First-principles data

PET-OMat-S (machine-learned potential) run on W₃Ir (space group Pm-3n, #223) finished: formation energy = 0.00 eV per atom
EAM (force field) run on Ag₃Al₅(110) surface (space group P4/mmm, #123), film 6.1 angstroms in thickness finished: surface energy = 0.95 J/m²
rVV10 run on Pt₂Se₃Te (space group P2₁/m, #11), 2D slab, 2L finished: work function = 5.08 eV
r2SCAN meta-GGA run on Zr₂TiGe₂ (space group P4/mbm, #127) finished: volume = 18.5 Å³ per atom
r2SCAN meta-GGA run on CaFeNiSi₂(100) surface (space group I-4m2, #119), film 11.6 angstroms in thickness (remark: doubtful) finished: work function = 4.04 eV
r2SCAN meta-GGA run on Ag4Co3IrTe8 (space group R-3m) finished: theoretical band gap = 0.00 eV
HSE06 hybrid DFT run on Fr₂Ag₄Cu₂TeS₃ (space group Cm, #8) finished: theoretical band gap = 2.92 eV
PET-OMAD-S+D3(BJ) (machine-learned potential) run on Ba₂Ga₂Al₂Se₇S (space group Cm, #8) finished: shear modulus (Hill average) = 17.63 GPa, Young's modulus (Hill average) = 45.01 GPa, highest zone-centre vibration of the computed cell = 421.4 cm⁻¹, energy of mixing from BaGaAlS4 and BaGaAlSe4 in the P4/nbm structure = 1.907 meV/atom, Poisson's ratio (Hill average) = 0.276, longitudinal speed of sound in a polycrystal = 3.461 km/s